rev-vdW-DF2//r²SCAN+rVV10 gives Ta(NtBu)(NEt2)3 adsorbed on bare bixbyite In2O3(111) (intact molecule, surface coverage 0.56 nm^-2) (remark: not checked against measurements) a binding energy to the surface (negative if bound) of -1.84 eV.

a collision-limit estimate on PBE0-D3(BJ) gives the gas-phase reaction LaCp2(NH2) → LaCp2 + NH2 (remark: not checked against measurements) an upper-limit estimate of log10(k∞ / s⁻¹) at T = 200 °C of -24.0, an upper-limit estimate of log10(k∞ / s⁻¹) at T = 300 °C of -16.7 and an upper-limit estimate of log10(k∞ / s⁻¹) at T = 400 °C of -11.6.